formula, case, functional, remark, "change in the vacuum-to-vacuum electric potential difference, top minus bottom [mV]", switchable 2D polarisation (half the magnitude of the change in vertical dipole per unit area) [pC/m]
R-type 2L-MoS2 in a sliding-induced stacking transition from AbA BcB to AbA CaC, "under a vertical pressure of 0.5 GPa, sites lettered from the bottom, anions in capitals", HSE06-D3(BJ) on r²SCAN+rVV10 geometries, not checked against measurements, 114.3, 0.506